Computed values

Formula  Space group  System  Functional  Atomisation energy per atom [eV/atom]
Co3Sn2S2  R-3m  -  r2SCAN+rVV10  4.33
CsCl-type ScRu  -  r2SCAN-optimized structure  RPA  5.79